Calculated properties

m-HfO$_{2}$ ($\bar{1}$01) slab in vacuum (P21/c, 8 cation layers), with 2 H2O taken up on each face per 35 Å² cell | r²SCAN+rVV10 (remark: this method missed its lab check) | surface energy (mean of both faces, relative to the crystal and free H2O at 0 K) 0.24 J/m² | energy change from the bare film (per H2O taken up, negative if favorable) -1.742 eV
m-Hf$_{0.5}$Zr$_{0.5}$O$_{2}$ (111) slab in vacuum (P21/c, 8 cation layers), Hf and Zr in alternate planes, with 4 H2O taken up on each face per 49 Å² cell | LDA on r²SCAN+rVV10 geometries (remark: the same calculation in r2SCAN+rVV10 missed its lab check) | surface energy (mean of both faces, relative to the crystal and free H2O at 0 K) -0.52 J/m² | energy change from the bare film (per H2O taken up, negative if favorable) -1.609 eV
free-standing ZrO$_{2}$ slab (parent phase: tetragonal P42/nmc, orientation: (112), cation layers: 8), indexed on a 3.6 × 3.6 × 5.2 Å cell, with 3 × (O replaced by NH) on each face per 37 Å² cell | LDA on r²SCAN+rVV10 geometries (remark: not checked against measurements) | surface energy (mean of both faces, relative to the crystal and free NH3 and H2O at 0 K) 2.88 J/m² | energy relative to the bulk monoclinic (P21/c) phase and free NH3 and H2O at 0 K 885.3 meV per cation | energy of the crystal that it was cut from relative to the bulk monoclinic (P21/c) phase 54.7 meV per cation | energy change from the bare film (per O replaced by NH, taking up NH3 and giving off H2O, negative if favorable) 0.832 eV